DFT-PBE run on RbTlSnF6 (P3m1) finished: theoretical minimum direct band gap = 4.996 eV